With r²SCAN+rVV10, we obtain for monolayer SnSe (SnS type) (armchair strain: +2%, zigzag axis: fixed, ions relaxed, initial structure: polar) (remark: not checked against measurements) a lattice parameter in the armchair direction of 4.571 Å, an in-plane lattice constant along zigzag of 4.176 Å, a thickness t between the top and bottom planes of atoms of 2.91 Å, a polar displacement of the metal atoms along the armchair direction of 0.419 Å, an in-plane component of the 2D polarization of 333 pC/m and an effective charge from the dipole moment per metal atom divided by its polar displacement of 4.7 e.

Calculations on a single layer of SnS-type SnS (under +4% biaxial strain, relaxed from a polar initial structure) with PBEsol (remark: not checked against measurements) yield a lattice parameter in the armchair direction of 4.251 Å, an in-plane lattice constant along zigzag of 4.207 Å, a thickness t between the top and bottom planes of atoms of 2.73 Å, a polar displacement of the metal atoms along the armchair direction of 0.340 Å, an in-plane component of the 2D polarization of 253 pC/m and an effective charge from the dipole moment per metal atom divided by its polar displacement of 4.2 e.